First-principles data

free-standing monolayer 1T-PtSe₂ with one Pt vacancy and one adsorbed Re atom by RPBE on r²SCAN+rVV10 geometries (remark: not checked against measurements; the top is a crossing of two electronic states; a trap on the path costs more to leave; from below, a trap on the path costs more to leave) → bottom-to-top penetration barrier (Eb) from the as-landed adsorbed state 3.02 eV
clean Ni(111), ordered monolayer of the amine C4H11N (R-NH2 → RNH2*, R = butyl), molecules packed at 5.5 per nm², 2 to a cell by optB88-vdW on rev-vdW-DF2 geometries (remark: this kind of calculation missed its lab check; such changes were mostly too negative; noisy by about 0.05 eV) → work function difference (coated minus uncoated) -3.37 eV
a free-standing (001) film of 2 cation layers cut from polar orthorhombic (Pca21) HfO2, polar axis c, with 2 H2O taken up on each face per 26 Å² cell by r²SCAN+rVV10 (remark: not checked against measurements; it may have no barrier to the lower form; only metastable) → average M–O_3c bond length on the negative polar face 2.09 Å, average partial charge (Bader) of O with cation coordination number 3 at the negative polar surface -1.29 e, d_avg(OH–cation) for 2-fold coordination at the negative polar surface 2.21 Å, Bader charge averaged over OH species bonded to 2 cations at the surface with negative bound charge -0.68 e
monoclinic (P21/c) HfO2 with Li on 6.25% of the cation sites and compensating vacancies on 4.69% of the O sites, stress-free, one quasi-random Hf30Li2O61 cell by r2SCAN → mean static dielectric constant at fixed strain 16.7, smallest principal static relative permittivity, strain-clamped 14.5, middle principal static relative permittivity at fixed strain 17.5, maximum principal static dielectric constant, strain-clamped 18.1
amorphous Ga₂O₃, Ga atom (bonded to 4 O; 3.20 Å from the defect) at an O vacancy holding one H (charge +1; as H on metal; the missing O was bonded to 3 Ga; nearest metals Ga at 1.9 Å, Ga at 2.2 Å, Ga at 2.2 Å, Ga at 3.2 Å and Ga at 3.4 Å) by r2SCAN (remark: such values missed their lab check; a learned potential made the glass) → nuclear quadrupole coupling constant C_Q of ⁷¹Ga -16.8 MHz, EFG tensor asymmetry 0.41
fluorinated anatase TiO2(101), with 5.2 terminal F and 5.2 bridging F per nm², recoil ejection of F from the surface, F knocked outward at 0° to the surface normal, no atom higher, 1 F-Ti bond to the substrate, 1.16 nm² supercell at 0 K by HSE06 on r²SCAN geometries (remark: not checked against measurements) → energy cost of removing a neutral fluorine atom with all atomic positions fixed 5.00 eV
In-Ga-Zn oxide (amorphous, 2:3:1 metal atomic ratio), Ga atom (bonded to 4 O; 3.24 Å from the defect) at interstitial H (charge +1; as a hydroxyl; nearest metals Ga at 2.4 Å, Ga at 2.5 Å, Ga at 3.2 Å, Ga at 3.2 Å and In at 3.5 Å) by r2SCAN (remark: not checked against measurements; a learned potential made the glass; includes a lasting rearrangement of the glass; without the cell's charged background, about 0.2 eV higher per unit of positive charge; with the core hole its sign may differ) → initial-state Ga 1s core-level binding energy shift relative to the Ga average in the defect-free film 0.27 eV, Ga 1s BE shift (initial state only, same atom, defective minus pristine) 0.16 eV
acid hydrolysis of the Si–N bond in the silicon nitride cluster model SiF₃-NHSiF₃ by H₃O⁺ in aqueous solution, 3 additional explicit water molecules, 1 M etchant, associative mechanism by LC-ωPBE-D3(BJ)/SMD//B3LYP-D4 (remark: this method missed its lab check; in ωB97M-V/SMD it lies below a neighboring minimum, so is no barrier from that side; probably too high, as the hydronium must stay beside the bond) → Gibbs free energy of the second transition state (H transfer) relative to the separated reactants at 25 °C 33.8 kJ/mol
SiH₂I₂ on an initially clean (10-10) surface of GaN, coverage 1.01 per nm², reacted: split into SiH2I (on Ga and N) and I (on Ga), 1 I-Si bond opened by RPBE-D3//r²SCAN+rVV10 (remark: not checked against measurements; other products may be lower) → energy of reactive adsorption from the gas phase, negative for exothermic adsorption -3.27 eV
alpha-SnO in P4/nmm, F on O's site next to a vacancy of O, charge +1 by r2SCAN → Sn Bader charge averaged over 2 atoms located 1.8 Å from the center of the defect 0.92 e, O Bader charge averaged over 2 atoms located 2.9 Å from the center of the defect -1.31 e, O Bader charge averaged over 2 atoms located 3.1 Å from the center of the defect -1.31 e, Sn Bader charge averaged over 2 atoms of the type with the lower signed value among 2 types 3.3 Å from the defect center 1.07 e, mean Bader charge on the 2 Sn atoms in the higher-valued of 2 groups at 3.3 Å from the defect centre 1.33 e, q_Bader(O) for one atom 4.0 Å from the defect center -1.31 e
Ge(110), with one H on each top Ge atom, etch step (*Ge)(*GeH)2GeCl + H2O(g) → (*Ge)(*GeH)GeCl(OH) + *GeH2 (H2O breaking the Ge-Ge chain bond), 1.36 nm² cell by r²SCAN+rVV10 (remark: this method missed its lab check on barriers) → activation energy from the adsorbed state 2.46 eV, transition-state energy minus the sum of the isolated reactant energies 2.22 eV, reverse barrier 1.02 eV
rhombohedral Bi₂Te₃ in R-3m, substitutional O impurity at the Te site (O_Te), at the 6c lattice site, which has 3 bismuth and 2 tellurium atoms as neighbours (mean distance 3.36 Å) by r²SCAN+rVV10 with HSE06 band edges (remark: this method missed its lab check) → only thermodynamically stable charge state 0.00 e
Cl/NH-terminated β-Si₃N₄(0001) (6.0 Cl/nm², 6.0 NH/nm²), etch step (*N)2SiCl2 + HCl(g) → (*N)SiCl3 + *NH (HCl breaking the Si-N back bond; once the site has reacted with 1 HCl; the site also has a dative bond to *NH2), in-plane cell area of 1.50 nm² by rev-vdW-DF2//r²SCAN+rVV10 (remark: not checked against measurements; other bonds change too) → energy change on forming the product from the separated reactants at the most favourable site identified -1.28 eV
the gas-phase ligand exchange W(CH3)6 + GeH4 → WH(CH3)5 + GeH3CH3 by transition-state theory with Eckart tunneling on ωB97M-V//ωB97X-D3(BJ) (remark: not checked against measurements) → log10(k∞/cm³ molecule⁻¹ s⁻¹) at 100 °C -27.3, log10(k∞/cm³ molecule⁻¹ s⁻¹) at 200 °C -24.7, log10(k∞/cm³ molecule⁻¹ s⁻¹) at 300 °C -23.0, log10(k∞/cm³ molecule⁻¹ s⁻¹) at 400 °C -21.7
dissociation of adsorbed TaF₅ into adsorbed TaF₄ and adsorbed F on the Si-terminated (10-12) surface of TaSi₂ precovered with 15.7 F per nm², A = 1.53 nm² by rev-vdW-DF2 (remark: the layer has a lower arrangement that the search missed; the surface itself rearranges; counts from the reactant's rearranged layer; the search may have missed a lower arrangement of the layer; may include a further rebuilding of the surface) → breaking Ta-F bond distance at the TS 3.29 Å, transition-state imaginary-mode wavenumber with immobile slab atoms, sign dropped 19 cm-1, net QTAIM charge on the adsorbate in the transition state -0.76 e, ΔZPE‡ (forward) 0.00 eV
anatase-type TiO₂ with Ti-site co-doping by 1 Er and 1 Ta per 16 formula units, energetically preferred among sampled configurations, mechanically free, P1 structure by r²SCAN+rVV10 (remark: not checked against measurements) → effective number of nearest neighbors around Ta 6, maximum displacement of tantalum atoms from their ideal sites 0.11 Å, average bond length dav of Er 2.144 Å, shortest Er bond length 2.102 Å, effective number of nearest neighbors around Er 5.9, maximum displacement of erbium atoms from their ideal sites 0.05 Å
gas-phase proton-transfer reaction SnClF + HF → SnF₂ + HCl by transition-state theory with Eckart tunneling on PBE0-D3(BJ)//ωB97X-D3(BJ) (remark: the same calculation in ωB97M-V missed its lab check on rates; overstated, as the saddle lies below the reactants) → log10(k∞/cm³ molecule⁻¹ s⁻¹) at 100 °C -13.0, log10(k∞/cm³ molecule⁻¹ s⁻¹) at 200 °C -12.5, log10(k∞/cm³ molecule⁻¹ s⁻¹) at 300 °C -12.4, log10(k∞/cm³ molecule⁻¹ s⁻¹) at 400 °C -12.4
near-interface oxygen vacancy in a-HfO₂/a-SiO₂, structural model 2, 1.2 Å into the amorphous SiO2 from interface 1, total charge 0, reaction: Si-Si + H2 → Si-H + H-Si by r2SCAN (remark: one path at one site in one model; an end point may not be fully relaxed; may include a change elsewhere in the stack; not checked against measurements) → Ea,fwd 2.43 eV
a-HfO₂/a-In₃GaZn₂O₈ stack, O atom (bonded to 2 Hf at 2.00 to 2.06 Å and 1 Zn at 2.01 Å; 1.0 Å from the defect's centre; 0.9 Å into the amorphous HfO2 from the interface) at an O vacancy (charge +2; 0.1 Å into the amorphous HfO2 from the interface) in a stack by HSE06 ΔSCF (remark: atoms' shifts narrowly missed their lab check; one small model of the interface; includes a wider rearrangement of the stack; atoms move off their sites) → O 1s chemical shift relative to the same atom in the absence of the defect 0.88 eV
monoclinic ZrO₂, Ge–Nb complex (Ge_Zr–Nb_Zr), charge-state-specific ground-state geometry by r2SCAN (remark: not checked against measurements) → relaxation volume (charge state -1, electron reservoir at the VBM) 5.8 Å^3, charge-state -1 relaxation volume, Fermi level pinned to the conduction band edge 5.7 Å^3, slope of defect formation energy vs. (001) biaxial tensile strain, charge state -1, Fermi level at VBM -30 meV/%, formation energy strain slope, uniaxial tension ∥ [100], q = -1, EF − E_VBM = 0 -63 meV/%
clean Pd(111), O atom (in OH; bonded to H, and to 2 Pd of the surface; donating an H bond to O) of reacted H2O2 (split into 2 × OH (on Pd)), adsorbate coverage of 0.95 per nm² by r²SCAN on r²SCAN+rVV10 geometries (remark: other products may be lower) → initial-state Bader charge of O (no core hole) -1.01 e, O Bader charge (core-hole state, incl. hole charge) -0.79 e, extra electrons in the adsorbate's Bader volumes with the core hole relative to the ground state (overestimate of charge transfer) 0.69
amorphous In-Ga-Zn oxide (In:Ga:Zn = 1:1:2), O atom (bonded to 1 In and 2 Zn; 3.84 Å from the defect) at an O vacancy (charge 0; the missing O was bonded to 1 In and 2 Zn; nearest metals Zn at 1.9 Å, Zn at 2.0 Å, Ga at 2.7 Å, In at 2.7 Å and Zn at 3.5 Å) by r2SCAN (remark: not checked against measurements; a learned potential made the glass; with the core hole its sign may differ) → initial-state O 1s core-level binding energy shift relative to the O average in the defect-free film -0.07 eV, O 1s BE shift (initial state only, same atom, defective minus pristine) 0.17 eV
MgO with a hydroxylated (111) face carrying bridging OH at an areal density of 13.1 nm⁻², C atom (in C5H7O2, which has no bond to the surface; bonded to 3 H and C; one of 2 alike) of reacted acetylacetone (enol) (split into C5H7O2 (with no bond to the surface) and H (on O)), adsorbate coverage of 1.09 per nm² by r²SCAN on r²SCAN+rVV10 geometries (remark: other products may be lower) → initial-state Bader charge of C (no core hole) 0.04 e, C Bader charge (core-hole state, incl. hole charge) -1.09 e, extra electrons in the adsorbate's Bader volumes with the core hole relative to the ground state (overestimate of charge transfer) 0.07
Rh(acac)3* ⟶ Rh(acac)2* + acac* over Rh(211) at a precoverage of 5.6 NH nm⁻², 1.78 nm² cell, acac: acetylacetonate by harmonic transition-state theory on r²SCAN+rVV10//rev-vdW-DF2 (remark: the same calculation in rev-vdW-DF2 missed its lab check on clean surfaces' barriers; DFT didn't follow the whole path; the slab's lower magnetic state isn't used; may be too fast, as any rise to the separated fragments isn't counted) → log10(kf/s⁻¹) at 200 °C -0.2, log10(kf/s⁻¹) at 300 °C 1.8, log10(kf/s⁻¹) at 400 °C 3.3